Simulation summary

## non-crystalline Ga-Zn oxide of metal composition Ga:Zn = 1:2, Zn atom (bonded to 4 O; 3.90 Å from the defect) at an O vacancy holding one H (charge +1; as H on metal; the missing O was bonded to 1 Ga and 3 Zn; nearest metals Zn at 1.7 Å, Zn at 2.3 Å, Zn at 2.5 Å, Zn at 2.6 Å and Ga at 3.3 Å)
HSE06 on r2SCAN geometries results
remark: such values missed their lab check; a learned potential made the glass; includes a lasting rearrangement of the glass
zinc-67 quadrupolar coupling C_Q: -39.5 MHz

## non-crystalline Ga-Zn oxide of metal composition Ga:Zn = 1:5, Zn atom (bonded to 4 O; 3.76 Å from the defect) at an O vacancy holding one H (charge +1; as H on metal; the missing O was bonded to 4 Zn; nearest metals Zn at 1.8 Å, Zn at 1.9 Å, Zn at 2.6 Å, Zn at 2.7 Å and Zn at 3.1 Å)
HSE06 on r2SCAN geometries results
remark: such values missed their lab check; a learned potential made the glass
zinc-67 quadrupolar coupling C_Q: -19.0 MHz